Computed values

Task: estimate the r²SCAN result for the cesium rubidium indium bromide CsRb$_2$InBr$_4$ in P2/m, no. 10.
Answer: volume per atom 42.1 A^3/atom

Q: What does r²SCAN give for Ti2RhPtSi2 in P-6m2?
A: The ΔH$_f$ is -0.90 eV per atom.

Task: estimate the PET-OMAD-S (machine-learned potential) result for Ca2MoO5 in C2 (at 6 GPa) (remark: without LO-TO splitting).
Answer: highest Γ-point phonon frequency 806 cm⁻¹

Task: estimate the HSE result for NbVAl intermetallic in Imma, no. 74.
Answer: calculated E$_g$ 0.00 eV